Simulation summary

According to r2SCAN+rVV10, Cmcm CaPtO3(001) on F-43m CdTe(110) has a smallest cross-interface atomic separation of 2.05 angstrom.